DFT results

nitrogen incorporated in place of oxygen in a low-density amorphous InGaZnO₄ network (mass density 5.24 g/cm³), O site, originally CN = 3 with r(O–Zn) = 1.86, 1.89 Å and r(O–In) = 2.05 Å by HSE06 (relaxed in HSE06) (remark: a learned potential made the glass; not checked against measurements, and a related check on crystals missed; one site in one model) => O-vacancy filling reaction energy vs. ½N₂ (q_empty = 0, q_filled = -1, EF at CBM, favorable below zero) 0.46 eV, O-vacancy filling reaction energy vs. ½N₂ (q_empty = +2, q_filled = -1, EF at CBM, favorable below zero) -0.15 eV